Computed values

formula & symmetry & case & theory & remark & effective mass of electrons [m₀] \\
\hline
Ba2ZrTiO6 & Fm-3m & +1.5% biaxial strain in the (001) plane, other dimensions held & DFT-LDA & - & 0.57 \\
HfZrO4 & P-4m2 & - & r2SCAN meta-GGA & - & 0.89 \\
AlIn₂P₂As & P3m1 & - & GGA-PBE & - & 0.07 \\
ordered MgS₀.₅Se₀.₅ & P4/mmm & +1.5% uniaxial strain along [110] & GGA-PBEsol & - & 0.31 \\
GaAlP2 & R3m & at 1.5 GPa & revPBE+D3(BJ) & doubtful: the k-points may have missed a band edge, or a crossing of bands & 0.39 \\
ordered In₀.₂Ga₀.₈P & R3m & - & DFT-LDA & doubtful & 0.19 \\
PbRbI₂Br & Pmmm & - & PBEsol+D3(BJ) & - & 0.23 \\
AgSbCl4 & C2/m & +3% biaxial strain in the (100) plane, other dimensions held & vdW-DF-cx & - & 0.84 \\
thortveitite-type V₂Mn₂O₇ & - & - & r2SCAN meta-GGA & - & 1.45 \\
GeTe & P63/mmc & on the lattice of SnTe & GGA-PBEsol & - & 0.12 \\
YGa₄InN₆ & P3m1 & -1.5% biaxial strain in the (0001) plane & GGA-PBEsol & - & 0.15 \\
ordered In₀.₂₅Al₀.₇₅Sb & Pmm2 & - & GGA-PBE & - & 0.05 \\
InGa₅P₂As₄ & R3 & - & GGA-PBEsol & - & 0.06 \\
PbHgSeTe & P63mc & - & PBE+D3(BJ) & - & 0.61 \\
As₂Te₃ & - & two-dimensional structure, +2.4% biaxial strain in its plane & r2SCAN meta-GGA & - & 0.12 \\
Sc₂PCl₂Br & P2/m & - & rev-vdW-DF2 & - & 2.83 \\
cubic ZrBaO₃ & - & +2.25% uniaxial strain along [001] & mBJ & - & 0.61 \\
ordered In₂Si₀.₅Ge₁.₅O₇ & R3̄m & -3% uniaxial strain along [1-100], other dimensions held & GGA-PBE & - & 0.21 \\
Ge3Si & R-3m & - & GGA-PBE & doubtful: the gap is so narrow that the bands may be inverted & 0.13 \\
In₇P₆As & Cm & - & GGA-PBE & - & 0.05 \\
rock-salt MgS & - & - & optB88-vdW & doubtful: the result may have an error that comes from the set-up or the analysis & 0.35 \\
ordered In₀.₅Ga₁.₅O₃ & Cm & -1% uniaxial strain along [100] & GLLB-SC & - & 0.27 \\
AlYO₃ & Imma & - & GGA-PBE & - & 0.80 \\
CsSb₂Se₄ & P1̄ & - & DFT-LDA & - & 0.53 \\